formula & symmetry & functional & result \\
\hline
C6PF15 & R-3 & r²SCAN+rVV10 shifted to the HSE06 gap & refractive index at 589 nm (across c) 1.51; refractive index at 589 nm (along c) 1.48 \\
C$_{12}$H$_8$Br$_2$CuN$_4$Se$_2$ & P$\bar{1}$, No. 2 & r²SCAN+rVV10 & mean Bader charge (Cu) 0.96 e; mean Bader charge (C) 0.17 e; mean Bader charge (N) -1.20 e; mean Bader charge (H) 0.08 e; mean Bader charge (Se) 1.13 e; mean Bader charge (Br) -0.56 e \\
Ba3Au4Bi4 & Immm & r²SCAN+rVV10 & states at Fermi level with spin-orbit coupling 0.28 per eV per atom \\
BaYGa$_2$ & P4/mmm, No. 123 & DFT-r2SCAN & absorption of a small sphere in water (400 to 700 nm) 18 μm²/μm³; absorption of a small sphere in water (700 to 1350 nm) 6.1 μm²/μm³ \\